DFT results

Q: What does MACE-MPA-0 (machine-learned potential) give for Zn2Al4Ca3 [P-62m] (remark: without LO-TO splitting)?
A: The highest phonon wavenumber at q = 0 (without LO–TO splitting) is 242 1/cm.

Q: What does r²SCAN give for TaW3Mo3Al [R3] (on the lattice of TaNb3Mo3Al)?
A: The avg. NN distance rNN is 2.624 Å and the mean distance d_avg of the 14 nearest atoms from the W site is 2.974 Å.

Q: What does PET-MAD-S 1.6 (machine-learned potential) give for ordered Ba0.5Ca0.5S [R-3m] (+0.8% biaxial strain in the (0001) plane) (remark: without LO-TO splitting)?
A: The highest phonon wavenumber at q = 0 (without LO–TO splitting) is 250 1/cm.

Q: What does GW (G0W0@PBEsol) give for ordered ScIn0.5Ga0.5O3 [P-3m1] (at 6 GPa)?
A: The calculated Eg^dir is 3.815 eV.

Q: What does PBEsol give for CuLaBaO4 [I4mm] (remark: without LO-TO splitting)?
A: The highest phonon wavenumber at q = 0 (without LO–TO splitting) is 566 1/cm.

Q: What does PBEsol give for In3ScZn2O8 [R-3m]?
A: The C13 is 103.5 GPa, the C33 is 234.1 GPa, the C44 is 57.66 GPa, the VRH Poisson's ratio is 0.321, the speed of sound (longitudinal, polycrystalline) is 6.165 km/s and the transverse elastic wave velocity in the polycrystal is 3.168 km/s.

Task: estimate the HSE06 result for TaZr5C2N4 [P-6m2].
Answer: DOS within ~0.4 eV of EF 0.192 states/eV per atom

Task: estimate the GAM result for Mo3N2 [R-3c].
Answer: heat of formation 0.2 eV per atom